crystal & space group & functional & remark & enthalpy of mixing ΔH$_{mix}$ from the F222 end members ScVAl$_{2}$Sb$_{2}$ and ScNbAl$_{2}$Sb$_{2}$ [meV atom⁻¹] \\
\hline
Sc$_{2}$NbVAl$_{4}$Sb$_{4}$ & #21 & LAK & doubtful: it includes the strain energy of another functional's geometry & -0.711 \\